First-principles data

* NiFe₇ [Pmmm, no. 47], -0.75% biaxial strain in the (001) plane: LDA total magnetic moment per atom 2.18 μ_B/atom
* Cr₂TiS₆ [C2/m, no. 12], +1.5% uniaxial strain along [010]: HSE06 total magnetic moment per atom 0.51 μ_B/atom